Simulation summary

Within rev-vdW-DF2, O out-diffusion at the Cu(111) surface (subsurface (up to 2.15 Å deep) → surface, most stable site of each, for the weakest-bound O at 9.9 atoms/nm² (5/cell), others still adsorbed) (remark: not checked against measurements; the layer reconstructs the surface, and other reconstructions may be lower; a host atom moved far off its site; metastable, as a structure with a displaced host atom lies lower; a whole plane shifted sideways, so it may depend on the slab's size; the highest saddle was missed, so the barrier is only a lower bound; the saddle leads to a state with a displaced host atom) is found to have a kinetic prefactor (300 °C) of 3e+12 s⁻¹.